{"formula": "Ge2O3", "sg": "R-3", "case": "free-standing 2D crystal, 1 ML", "xc": "DFT (LDA)", "remark": "doubtful", "conduction-band effective mass [m_0]": 1.27}
{"formula": "SnPb3S4", "sg": "P21/m", "case": "V_Pb^× (site 3 of 3), 32-atom host supercell", "xc": "DFT (LDA)", "total magnetization of the cell [μ_B]": 0.000, "maximum spin magnetic moment on a single atom [μ_B]": 0.000}
{"formula": "BaSr2Cu", "sg": "R-3m", "case": "(11-20) surface, 6.5 Å film", "xc": "r²SCAN+SOC", "electronic density of states near the Fermi level (within about 0.2 eV) [states/eV per atom]": 1.408}
{"formula": "LiSb3O4Cl2", "sg": "Amm2", "case": "Bi_Sb (site 1 of 3), 1 out of 9", "xc": "DFT (r2SCAN)", "a [Å]": 5.328, "b [Å]": 5.322, "unit cell dimension c [Å]": 11.86, "mean dopant–neighbour distance over the 4 closest atoms [Å]": 2.341, "change in cell volume per atom [%]": 1.693}
{"formula": "Zn2Lu", "sg": "Imma", "xc": "DFT (r2SCAN)", "ΔEf [eV per atom]": -0.42}
{"formula": "SnCo2Zr2 (101)", "sg": "P4/mbm", "case": "t_film = 11.9 Å", "xc": "HSEsol", "work function φ [eV]": 3.61}
{"formula": "RuCu", "sg": "P-6m2", "case": "(11-20) surface, 5.2 Å film", "xc": "DFT (r2SCAN)", "surface energy σ [J/m²]": 2.26}
{"formula": "ordered Hf0.25Zr0.75", "sg": "Pmm2", "case": "C_i^×, 32-atom host supercell", "xc": "mBEEF", "electronic density of states near the Fermi level (within about 0.4 eV) [states/eV per atom]": 0.910}
{"formula": "RhBa2", "sg": "P-3m1", "case": "H_i^×, in the rhodium-rich limit, using a cell of 36 atoms", "xc": "r²SCAN+SOC", "remark": "doubtful: it includes the strain energy of another functional's geometry", "formation energy E_f [eV]": -0.83}
{"formula": "GaSrSi (11-20)", "sg": "P-6m2", "case": "t_film = 4.2 Å", "xc": "HSE12s", "remark": "doubtful", "electronic density of states near the Fermi level (within about 0.2 eV) [states/eV per atom]": 0.848}
{"formula": "FePt4Ni4", "sg": "I4/mmm", "case": "(100) surface, 7.8 Å film", "xc": "hybrid DFT (HSE06)", "remark": "doubtful: it includes the strain energy of another functional's geometry", "surface energy σ [J/m²]": 2.05}
{"formula": "MgCa2Ba", "sg": "P4/mmm", "case": "Cu_Mg, 1 out of 8", "xc": "r²SCAN+D3(BJ)-ATM+SOC", "electronic density of states near the Fermi level (within about 0.4 eV) [states/eV per atom]": 1.130}
{"formula": "antifluorite Mg2Ge", "case": "Co_Mg, 1 out of 32", "xc": "N12", "remark": "doubtful: it includes the strain energy of another functional's geometry", "substitution energy E_sub [eV]": 1.32}
{"formula": "AgCsCl3", "sg": "I4/mmm", "case": "V_Cl^× (5-fold site), 40-atom host supercell", "xc": "DFT (r2SCAN)", "mean outward displacement of first-shell atoms from the defect site [Å]": 0.077, "maximum atomic displacement in the host lattice [Å]": 0.453}
{"formula": "NiFe3Mn (110)", "sg": "I4mm", "case": "t_film = 9.8 Å", "xc": "DFT-PBEsol", "remark": "doubtful", "electronic density of states near the Fermi level (within about 0.2 eV) [states/eV per atom]": 1.354, "spin polarization near the Fermi level [%]": -29.17, "maximum spin magnetic moment on a single atom [μ_B]": 2.766}
{"formula": "LiBC2O4F2", "sg": "Cmcm", "case": "V_O^× (site 1 of 2), 40-atom cell, μi = μi(pure element)", "xc": "DFT (LDA)", "remark": "doubtful: it includes the strain energy of another functional's geometry", "formation energy E_f [eV]": 5.42}
{"formula": "Hf3TiC2N2", "sg": "C2/m", "case": "neutral N interstitial, 48-atom cell", "xc": "DFT-PBEsol", "electronic density of states near the Fermi level (within about 0.4 eV) [states/eV per atom]": 0.280}
{"formula": "PdMoHf4 (101)", "sg": "P4/mmm", "case": "t_film = 9.4 Å", "xc": "rMS-RPBEl", "electronic density of states near the Fermi level (within about 0.2 eV) [states/eV per atom]": 1.250}
{"formula": "PtLa3Te2 (100)", "sg": "I4/mmm", "case": "t_film = 4.5 Å", "xc": "rev-vdW-DF2", "work function φ [eV]": 2.92}
{"formula": "GaHf2N (10-10)", "sg": "P63/mmc", "case": "t_film = 11.0 Å", "xc": "DFT (r2SCAN)", "electronic density of states near the Fermi level (within about 0.2 eV) [states/eV per atom]": 0.442}
{"formula": "PtTi2ScN (100)", "sg": "I4/mcm", "case": "t_film = 8.5 Å", "xc": "DFT-PBEsol", "surface energy σ [J/m²]": 2.19}
{"formula": "InPdPt (010)", "sg": "C2/m", "case": "t_film = 8.2 Å", "xc": "hybrid DFT (HSE06)", "remark": "doubtful: it includes the strain energy of another functional's geometry", "surface energy σ [J/m²]": 1.43}
{"formula": "YLaMg4", "sg": "F-43m", "case": "Li_Mg, 1 out of 32", "xc": "MS1", "substitution energy E_sub [eV]": 0.22}
{"formula": "Sn4CuNi2 (10-11)", "sg": "R-3m", "case": "t_film = 7.1 Å", "xc": "DFT (r2SCAN)", "surface energy σ [J/m²]": 0.86}